Calculations on WN [Pm-3m] with RPBE on r2SCAN geometries yield an enthalpy of formation of -0.24 eV per atom. In experiments on WN (δ, WC-type, P-6m2), the formation enthalpy is -24.5 kJ/mol (298 K).
With RPBE//rev-vdW-DF2, we obtain for Ir2Si [Pnma] an enthalpy of formation of -0.45 eV per atom.
Calculations on Ti2AlC [P63/mmc] with r2SCAN+rVV10 on rescaled r2SCAN geometries yield an enthalpy of formation of -0.82 eV per atom.
Calculations on Mo8O23 [P2/c] with r2SCAN+rVV10//rev-vdW-DF2 (remark: not checked against measurements) yield an enthalpy of formation of -2.11 eV per atom. In the lab, it shows a formation enthalpy of -5823.8 kJ/mol (298 K).
With rev-vdW-DF2, we obtain for Nb3Br8 [R-3m] (remark: not checked against measurements; open d shells are described poorly without a U) an enthalpy of formation (from solid Nb and Br₂ gas) of -1.19 eV per atom.
With optB88-vdW//rev-vdW-DF2, we obtain for TaCl5 [C2/m] (remark: not checked against measurements; has imaginary modes) an enthalpy of formation of -1.60 eV per atom. When it is measured, the formation enthalpy is -205.05 kcal/mol (298 K, chlorination calorimetry).
Calculations on ZrI3 [P63/mcm] with rev-vdW-DF2 (remark: not checked against measurements; has imaginary modes) yield an enthalpy of formation (from solid Zr and I₂ gas) of -1.27 eV per atom.
Calculations on VP4 [C2/c] with RPBE//rev-vdW-DF2 (remark: not checked against measurements) yield an enthalpy of formation (from solid V and black phosphorus) of -0.36 eV per atom.
Calculations on Nb4N3 [I4/mmm] with optB86b-vdW on r2SCAN geometries yield an enthalpy of formation of -1.16 eV per atom.
Calculations on Ni2Al3 [P-3m1] with RPBE on rescaled r2SCAN geometries yield an enthalpy of formation of -0.60 eV per atom. Measurements on it find a formation enthalpy of -67.5 kcal/mol (298 K).
Calculations on NbI3 [P63/mcm] with r2SCAN+rVV10//rev-vdW-DF2 (remark: not checked against measurements; has imaginary modes; open d shells are described poorly without a U) yield an enthalpy of formation (from solid Nb and I₂ gas) of -0.89 eV per atom.
With RPBE on r2SCAN geometries, we obtain for NbN [P-6m2] an enthalpy of formation of -0.95 eV per atom. Measurements on NbN (ε, hexagonal, P63/mmc) find a formation enthalpy of -234 kJ/mol.